Simulation summary

1. BaCaFe2O6 in P4/mmm, no spin: DFT (PBEsol) density of states within about 0.2 eV of the Fermi level 1.431 states/eV per atom, energy relative to the ferromagnetic start 866.8 meV per Fe atom
2. Ti3Pt3Ge2Si in C222: HSE03 computed band gap 1.45 eV
3. Cd2BiTaO6 in R-3, -1% biaxial strain in the (0001) plane: HSE06@PBE computed smallest direct gap 3.200 eV
4. Ag₂VNbO₆ in R3, using the Ag₂TaNbO₆ cell parameters: DFT (PBE) (remark: doubtful) hole mass (harmonic mean over directions) 2.656 m_e